Calculations on Sc3ZnGa3Ge2 in P-62m with DFT (PBEsol) yield a volume of 17.2 Å³ per atom.